* bare Ru(0001) slab, surface Ru atom (bonded to 9 Ru, and to 2 O of the adsorbate; 0.1 Å above the adsorbate-free surface's top heavy atom) beside reacted O2 (split into 2 × O (on Ru)), 0.99 nm⁻² coverage: r2SCAN ΔSCF on r2SCAN+rVV10 geometries (remark: other products may be lower) core-level Ru 3d5/2 binding energy (from the Fermi level, calibrated to one measured line) 280.15 eV, core-level Ru 3d5/2 binding-energy shift (relative to the substrate's own line) 0.15 eV, initial-state part of the Ru 3d5/2 shift (relative to the substrate's own line) 0.28 eV, final-state (screening) part of the Ru 3d5/2 shift (relative to the substrate's own line) -0.13 eV
* bare RuAl(110) surface, surface Ru atom (bonded to 6 Al and 4 Ru, and to Cl of the adsorbate; 0.2 Å above the adsorbate-free surface's top heavy atom; one of 3 alike) beside intact adsorbed SnCl4, 1.00 nm⁻² coverage: PBEsol ΔSCF on r2SCAN+rVV10 geometries (remark: its lab check passed, but had no case like this; partly dissociated, with a bond stretched by over 18%; its calibration, in a metal, may not carry over; at best metastable, as a reacted form is lower) core-level Ru 3d5/2 binding energy (from the Fermi level, calibrated to one measured line) 278.86 eV